{"formula": "the aqueous cleavage of the Ti-O bond of TiF3-OTi(OH)3 (a cluster model of TiO2) by OH⁻", "case": "3 further explicit waters, etchant at 1 mol/L, hydrolysis", "xc": "PBE0-D3(BJ)/SMD//B3LYP-D4", "remark": "this method missed its lab check; includes the metal's uptake of water; the metal may hold too few waters; forms with a further bridge, which can be much lower, were left out", "ΔG(separated reactants → reactant complex) at 25 °C [kJ mol⁻¹]": -78.1, "G(product complex) − G(separated reactants) at 25 °C [kJ mol⁻¹]": -51.4}
{"formula": "aqueous Ti-O scission with OH⁻ as the etching species (Ti(OH)3-OTi(OH)3 cluster for TiO2)", "case": "2 additional explicit water molecules, 1 M etchant, hydrolysis", "xc": "ωB97M-V/SMD//B3LYP-D4", "remark": "this method missed its lab check; includes the metal's uptake of water; the metal may hold too few waters; forms with a further bridge, which can be much lower, were left out", "ΔG(separated reactants → reactant complex) at 25 °C [kJ mol⁻¹]": -52.8, "Gibbs energy of activation Δ‡G from separated reactants (titanium–oxygen bond cleavage, T = 25 °C) [kJ mol⁻¹]": -15.7, "G(product complex) − G(separated reactants) at 25 °C [kJ mol⁻¹]": -28.1}
{"formula": "oxidation of the Si-Si bond in the silicon cluster model SiHF2-SiH3 by aqueous H2O2/HCl", "case": "nonconcerted oxidation, 3 additional explicit H₂O, 1 M preformed etchant complex", "xc": "ωB97M-V/SMD//B3LYP-D4", "remark": "this method missed its lab check", "ΔG(separated reactants → reactant complex) at 25 °C [kJ mol⁻¹]": 19.9, "ΔG of the adduct intermediate with respect to the separate reactants at 25 °C [kJ mol⁻¹]": 48.1, "Gibbs energy of the second transition state relative to the separated reactants (2 Si-O bonds form, Si-Si breaks, O-O breaks and H transfer, 25 °C) [kJ/mol]": 77.0, "G(product complex) − G(separated reactants) at 25 °C [kJ mol⁻¹]": -540.1}
{"formula": "HF attack on a Ga(OH)2(H2O)-AsH2 cluster representing GaAs with Ga–As bond rupture in aqueous medium", "case": "4 extra explicit H2O, [etchant] = 1 M, incoming ligand coordinates to the metal first", "xc": "ωB97M-V/SMD//B3LYP-D4", "remark": "this method missed its lab check; includes the metal's uptake of water; the metal may hold too few waters", "ΔG(separated reactants → reactant complex) at 25 °C [kJ mol⁻¹]": -7.4, "free energy of the Ga–F bond-forming transition state TS1 relative to the isolated reactants at 25 °C [kJ mol⁻¹]": 23.1, "Gibbs energy change at 25 °C from the separated reactants to the first intermediate (bond uncleaved, metal bearing a new group other than water) [kJ mol⁻¹]": -31.1, "ΔG‡(TS2, H transfer) measured from the separated reactants at 25 °C [kJ mol⁻¹]": 50.5, "Gibbs free energy of the second intermediate (bond intact, new non-water ligand on the metal) relative to the separated reactants at 25 °C [kJ mol⁻¹]": 0.8, "G(product complex) − G(separated reactants) at 25 °C [kJ mol⁻¹]": -15.0}
{"formula": "the aqueous cleavage of the Ge-O bond of Ge(OH)F2-OSiH3 (a cluster model of SiGe's oxide) by HCl", "case": "3 further explicit waters, etchant at 1 mol/L, its parts already together, associative path", "xc": "LC-ωPBE-D3(BJ)/SMD//B3LYP-D4", "remark": "this method missed its lab check", "ΔG(separated reactants → reactant complex) at 25 °C [kJ mol⁻¹]": 23.4, "free energy of the Ge–Cl bond-forming transition state TS1 relative to the isolated reactants at 25 °C [kJ mol⁻¹]": 26.6, "G_rel of the 1st intermediate (adduct, T = 25 °C, referenced to separated reactants) [kJ mol⁻¹]": -6.5, "ΔG(TS2, Ge–O formation + H transfer) vs. separated reactants at 25 °C [kJ mol⁻¹]": 10.8, "Gibbs free energy change from the separated reactants to the second intermediate, an adduct, at 25 °C [kJ mol⁻¹]": -15.5, "relative free energy of TS3 (2 H transfers, 25 °C, isolated reactants = 0) [kJ mol⁻¹]": 9.0}
{"formula": "acid hydrolysis of the Zr–O bond in the ZrO2 cluster model Zr(OH)3-OZr(OH)3 by aqueous H3O⁺", "case": "2 additional explicit water molecules, 1 M etchant, hydrolysis", "xc": "ωB97M-V/SMD//B3LYP-D4", "remark": "this method missed its lab check; includes the metal's uptake of water; the metal may hold too few waters; forms with a further bridge, which can be much lower, were left out", "ΔG(separated reactants → reactant complex) at 25 °C [kJ mol⁻¹]": -97.2, "Gibbs energy of activation Δ‡G from separated reactants (zirconium–oxygen bond cleavage, T = 25 °C) [kJ mol⁻¹]": -50.6, "G(product complex) − G(separated reactants) at 25 °C [kJ mol⁻¹]": -60.1}
{"formula": "silicon nitride wet-etch step in which aqueous H3O⁺ breaks the Si-N bond of the model cluster SiF3-NHSi(NH2)3 by acid hydrolysis", "case": "3 additional explicit H₂O, etchant at 1 mol L⁻¹, associative reaction path", "xc": "ωB97M-V/SMD//B3LYP-D4", "remark": "this method missed its lab check", "ΔG(separated reactants → reactant complex) at 25 °C [kJ mol⁻¹]": -6.5, "free energy of the Si–O bond-forming transition state TS1 relative to the isolated reactants at 25 °C [kJ mol⁻¹]": -0.6, "G_rel of the 1st intermediate (adduct, T = 25 °C, referenced to separated reactants) [kJ mol⁻¹]": -22.4, "Gibbs free energy change from the separated reactants to the second intermediate, an adduct, at 25 °C [kJ mol⁻¹]": -42.3, "ΔG(separated reactants → H-transfer TS3) at 25 °C [kJ mol⁻¹]": -8.6, "Gibbs energy ΔG at 25 °C of the third intermediate (an adduct) referenced to infinitely separated reactants [kJ mol⁻¹]": -34.7}
{"formula": "aqueous-phase scission of the Si–Si bond in SiH3-SiH3 (a molecular model of silicon) by HF", "case": "1 additional explicit water molecule(s), etchant 1 mol/L, direct mechanism without adduct", "xc": "DLPNO-CCSD(T)/CBS//B3LYP-D4 plus ωB97M-V/SMD solvation", "remark": "this method missed its lab check", "ΔG(separated reactants → reactant complex) at 25 °C [kJ mol⁻¹]": 27.6, "G(product complex) − G(separated reactants) at 25 °C [kJ mol⁻¹]": -63.9}